First-principles data

Task: estimate the r2SCAN on HSE06 geometries result for C on B's site next to a vacancy of B in h-BN (space group P63/mmc) (at the measured lattice, charge -1, spin 1/2, about Cs symmetry, nucleus: B with 3 N at 1.39 to 1.50 Å, 1.39 Å from the atom with the most spin) (remark: in a test radical the isotropic part was over 25% off the all-electron value).
Answer: isotropic hyperfine parameter a for ¹¹B 1.45 MHz and axial part b of the boron-11 hyperfine tensor (where A∥ = a + 2b) 5.38 MHz